Compound	Space group	Case	Theory	Remark	Result
MgHgS2	Cm	-	PET-OMAD-S (machine-learned potential)	-	Hill-averaged shear modulus GH 20.27 GPa; polycrystalline Young's modulus (Hill) 53.97 GPa; Poisson's ratio (Voigt–Reuss–Hill average) 0.332; longitudinal wave speed cL in a polycrystal 3.804 km s⁻¹; transverse elastic wave velocity in the polycrystal 1.909 km s⁻¹; Debye temperature (elastic) 229.0 K
MgScGa6	P4/mmm	-	MACE-MPA-0 (machine-learned potential)	-	lowest optical phonon frequency at Γ (imaginary shown as negative) 55.51 cm-1
Mg2Hg2Se3Te	R3m	(11-20)-plane biaxial strain: -1%	PBEsol	without LO-TO splitting	highest optical phonon frequency at Γ 306 cm-1
Rh	P6_3/mmc	(0001)-plane biaxial strain: -2%	r2SCAN+SOC	-	density of states within about 0.2 eV of the Fermi energy 1.359 states/eV per atom; E_strain 21.08 meV per atom; average in-plane stress (tensile positive) -13.07 GPa
HfSnPt2Se8	P2/m	-	LDA	-	volume 22.0 Å³/atom
Mg3MoP4	Pmn2_1	-	r2SCAN	-	computed minimum direct band gap 1.082 eV
Hf3TiC4	I4/mmm	-	PBEsol+DMFT	-	maximum long-time d-shell magnetic moment in the paramagnetic phase 0.000 Bohr magnetons; max. instantaneous d moment 1.476 Bohr magnetons; quasi-particle mass in units of the bare band mass 1.014
TaNb3SbN3	Cm	-	HSE06	-	volume 14.2 Å³/atom